Calculated properties

1. TaCl5 on the pristine trigonal α-quartz SiO2 (0001) surface closed by siloxane bridges, adsorbed as the whole molecule, 0.70 per square nanometre: ωB97M-V//r2SCAN+rVV10 (remark: not checked against measurements) adsorption energy (negative if bound) -0.49 eV